formula	symmetry	case	method	remark	result
In2SiS3	P-1	sheet, 1 layer	LDA	-	hole effective mass m<sub>h</sub>* harmonically averaged over directions 1.475 mₑ
CrTeBr	P-1	-	r2SCAN+rVV10	-	hole effective mass m<sub>h</sub>* harmonically averaged over directions 0.571 mₑ; largest local magnetic moment (spin contribution) 3.386 μ_B
Al3Ga2NP4	Imm2	-	PBEsol	-	hole effective mass m<sub>h</sub>* harmonically averaged over directions 0.404 mₑ; Ga<sub>5</sub>NP<sub>4</sub>–Al<sub>5</sub>NP<sub>4</sub> mixing energy (Imm2 endmembers as reference) 22.37 meV/atom
CdAtCl	C2	-	HISS+SOC	doubtful	hole effective mass m<sub>h</sub>* harmonically averaged over directions 0.721 mₑ